compound, symmetry, system, functional, remark, result
SiO2 on the {0001} faces of 4H-SiC (structural model 2), -, Si atom (bonded to 1 O at 1.63 Å and 3 C at 1.88 to 1.89 Å; 0.7 Å into the 4H-SiC from the interface at the Si face (0001) of 4H-SiC) in a stack, HSE06 hybrid DFT, one small model of the interface, intrinsic-atomic-orbital (IAO) charge of Si (ground state) 1.30 e
rutile-type TiO2 with 2 Al and 1 Mo substituted on the Ti sublattice per 8-formula-unit cell, -, "zero-stress geometry, most favorable configuration found, SG Imm2, directions from the ideal rutile cell, a ≤ b", r2SCAN+rVV10, not checked against measurements; undoped rutile TiO2 comes out much too soft; includes local shifts around the defects, mean polar displacement of Ti along a 0.014 Å; mean polar displacement of Ti along b 0.014 Å; mean polar displacement of Ti along c 0.000 Å
rutile TiO2, P42/mnm, "Fe on Ti's site, charge +2, spin 2, about Cs symmetry, nucleus: Fe with 6 O at 1.76 to 1.91 Å, part of the defect and with the most spin", r2SCAN on HSE06 geometries, "transition-metal guests' couplings missed their lab check; the orbital term is left out, and may be large", isotropic ⁵⁷Fe hyperfine coupling a -10.5 MHz; axial ⁵⁷Fe hyperfine coupling b (A∥ = a + 2b) -0.69 MHz
clean (110) facet of W, -, "isopropoxodimethylaluminium adsorbed on a full inhibitor layer of aniline (bound by aniline → C6H6N* + ½ H2; 2.0 per nm²), less one molecule per cell,, lateral cell area: 1.48 nm²", optB88-vdW//r2SCAN+rVV10, not checked against measurements, molecular adsorption energy (negative if bound) -2.36 eV
gaseous Mg(SiH3)Cl, -, name: chloro(silyl)magnesium, binary-encounter-Bethe (BEB) theory on Hartree-Fock orbitals with an ωB97M-V threshold, not checked against measurements, "electron-impact ionization rate coefficient (Maxwellian electrons, kT = 2 eV) 3.6e-16 m³/s; electron-impact ionization rate coefficient (Maxwellian electrons, kT = 3 eV) 3e-15 m³/s; electron-impact ionization rate coefficient (Maxwellian electrons, kT = 5 eV) 1.9e-14 m³/s; electron-impact ionization rate coefficient (Maxwellian electrons, kT = 10 eV) 8.8e-14 m³/s"
TaSi2 (tantalum disilicide), "P6_222, no. 180", O interstitial, PBEsol + defect scattering theory, not checked against measurements, residual resistivity in the dilute limit (averaged over directions) 38.1 μΩ cm per at.%
YGaI, "P-3m1, no. 164", r2SCAN-relaxed structure, HSE06 + Boltzmann transport with a constant relaxation time, "the same calculation in r2SCAN missed its lab check on Hall coefficients for a constant mean free path; without dispersion, so weakly bound layers or chains may lie too far apart; its Fermi surface is small, so slight doping could change this greatly; so anisotropic that a polycrystal's value can lie far from the mean", ordinary weak-field Hall coefficient at 295 K (negative if electron-like) (field along a) 89.2 ×10⁻¹⁰ m³/C; ordinary weak-field Hall coefficient at 295 K (negative if electron-like) (field along c) -93.9 ×10⁻¹⁰ m³/C; ordinary weak-field Hall coefficient at 295 K (negative if electron-like) (averaged over directions) 28.2 ×10⁻¹⁰ m³/C
"amorphous WO3 slab with a surface OH density of 4.1 per nm², modeling the native oxide on tungsten", -, "reaction Ru(tmm)(CO)3 → Ru(tmm)(CO)2* + CO (Ru(tmm)(CO)3 = tricarbonyl(trimethylenemethane)ruthenium) at a full inhibitor layer of butylphosphonic acid (bound by BuPO3H2 + OH* → PC4H10O3* + H2O; 1.4 per nm²), less one molecule per cell,, surface cell area 1.46 nm², p = 10 Pa", transition-state theory on rev-vdW-DF2//r2SCAN+rVV10, not checked against measurements; an unconfirmed saddle; one patch of a glass that a learned potential made; with estimated vibrations, log10 of the rate constant of the reaction from the adsorbed state in s⁻¹ (250 °C) -2.1
α-quartz silicon(IV) oxide, "P3_221, no. 154", "Cu atom occupying a Si lattice site, charge -2, spin 1/2, about C2 symmetry, nucleus: Si with 4 O at 1.59 to 1.62 Å, 5.94 Å from the atom with the most spin, mean of 2 alike", HSE06 hybrid DFT, -, net spin on the atom (in its Voronoi cell) 0.000 electrons
"layered hexagonal (held flat) AlN with Y on 8.33% of the cation sites, with the dopants confined to every second basal plane", -, "stress-free, Al44Y4N48 cell", DFT-LDA, not checked against measurements, energy relative to the wurtzite phase 210.7 meV per formula unit
the aqueous cleavage of the Si-N bond of Si(OH)3-NHSi(CH3)3 (a cluster model of SiCN) by HF, -, "3 further explicit waters, etchant at 1 mol/L, associative path", ωB97M-V/SMD//B3LYP-D4, this method missed its lab check; ωB97M-V's Si-N barriers are far below those from measured etch rates, gas-phase electronic part of the Gibbs energy barrier at 25 °C -49.6 kJ/mol; continuum solvation part of the Gibbs energy barrier at 25 °C 3.0 kJ/mol; zero-point part of the Gibbs energy barrier at 25 °C 16.9 kJ/mol; thermal enthalpy part of the Gibbs energy barrier at 25 °C -1.4 kJ/mol; entropic (-TΔS) part of the Gibbs energy barrier at 25 °C 54.3 kJ/mol
"clean Si0.5Ge0.5(001)-2×1, strained to the lattice of Si (−2.0%)", -, "reaction GeH4(g) → GeH3* + H* (dissociative adsorption) at the two atoms of one dimer (bare Si and bare Si), 2.36 nm² cell", r2SCAN+rVV10, this method missed its lab check on barriers; one random arrangement of the alloy, activation barrier (from the adsorbed state) 0.53 eV; transition-state energy (relative to the separated reactants) -0.03 eV; reverse barrier 2.29 eV; overall barrier (largest rise from any state to a later one) 0.53 eV